Calculated properties

* the aqueous reaction H3PO4 + In(OH)2(NHIn(OH)2(H2O))(H2O) → P(O)(OH)2(OIn(OH)2(H2O)) + In(OH)2(NH2)(H2O), undissociated molecules at 1 mol/L in pure water, no explicit solvent: DLPNO-CCSD(T)/CBS//B3LYP-D4 plus ωB97M-V/SMD solvation (remark: checked against only a few measurements) reaction Gibbs energy ΔrG at 25 °C -50.4 kJ mol⁻¹
* aqueous reaction H3PO4 + Zn(OH)(OGa(OH)2(H2O))(H2O)2 → P(O)(OH)2(OGa(OH)2(H2O)) + Zn(OH)2(H2O)2, undissociated molecules at 1 mol/L in pure water, no explicit solvent: LC-ωPBE-D3(BJ)/SMD//B3LYP-D4 (remark: checked against only a few measurements) reaction Gibbs energy ΔrG at 25 °C 28.9 kJ mol⁻¹
* aqueous reaction with reactants NH3 and Si(OH)(OSiH3)3 and products Si(OH)(NH2)(OSiH3)2 and SiH3(OH), undissociated molecules at 1 mol/L in pure water, no explicit solvent: r2SCAN-D4/SMD//B3LYP-D4 (remark: checked against only a few measurements) reaction Gibbs energy ΔrG at 25 °C 51.0 kJ mol⁻¹
* formation of Sc(OH)2(NH2)(H2O) and Sc(OH)3(H2O) from H2O and Sc(OH)2(NHSc(OH)2(H2O))(H2O) in aqueous solution, undissociated molecules at 1 mol/L in pure water, no explicit solvent: PBE0-D3(BJ)/SMD//B3LYP-D4 (remark: checked against only a few measurements) reaction Gibbs energy ΔrG at 25 °C -40.7 kJ mol⁻¹
* aqueous reaction with reactants HF and Ge(OH)(GeH3)(SiH3)2 and products GeF(OH)(GeH3)(SiH3) and SiH4, undissociated molecules at 1 mol/L in pure water, no explicit solvent: DLPNO-CCSD(T)/CBS//B3LYP-D4 plus ωB97M-V/SMD solvation (remark: checked against only a few measurements; the continuum hydrates HF too weakly) reaction Gibbs energy ΔrG at 25 °C -48.9 kJ mol⁻¹
* aq. reaction forming Ti(OH)3(OOH) plus Ti(OH)3(NH2) from H2O plus Ti(OH)2(OOH)(NHTi(OH)3), undissociated molecules at 1 mol/L in pure water, no explicit solvent: PBE0-D3(BJ)/SMD//B3LYP-D4 (remark: checked against only a few measurements) reaction Gibbs energy ΔrG at 25 °C -39.0 kJ mol⁻¹
* the aqueous reaction H3PO4 + Si(OH)2(NHSiH3)(CH2SiH3) → SiH3(NH2) + Si(OH)2(CH2SiH3)(OP(O)(OH)2), undissociated molecules at 1 mol/L in pure water, no explicit solvent: ωB97M-V/C-PCM//B3LYP-D4 (remark: checked against only a few measurements) reaction Gibbs energy ΔrG at 25 °C -42.5 kJ mol⁻¹
* aqueous reaction with reactants CH3C(O)OOH and Si(SiH3)4 and products CH3COOH and Si(SiH3)3(OSiH3), undissociated molecules at 1 mol/L in pure water, no explicit solvent: ωB97M-V/C-PCM//B3LYP-D4 (remark: checked against only a few measurements) reaction Gibbs energy ΔrG at 25 °C -468.4 kJ mol⁻¹